## FeCo3Pd3 (space group Imm2), (100) surface, 6.6 Å film
PET-OMat-S (machine-learned potential) results
surface energy σ: 1.86 J/m^2

## BaLaNO (space group No. 29)
optB88-vdW results
calculated minimum direct band gap: 1.107 eV